Simulation summary

r2SCAN on HSE06 geometries gives B on Ga's site next to Mn on Ga's site in wurtzite GaN (P63mc) (charge +1, spin 3/2, about C1 symmetry, nucleus: Ga with 4 N at 1.93 to 2.01 Å, 3.17 Å from the atom with the most spin) a ⁶⁹Ga quadrupole coupling constant of 21.8 MHz and a spin density integrated over the atom's Voronoi cell of 0.007 electrons.